Calculated properties

| compound | system | functional | average distance between the defect N and its 3 neighbouring In atoms in a supercell of 64 lattice sites sampled at a single k-point [Å] |
|---|---|---|---|
| indium phosphide (InP) | defect pair of a vacancy on the In sublattice and P-site N, charge state -3, C_3v symmetry | HSE06 at r2SCAN's lattice | 2.107 |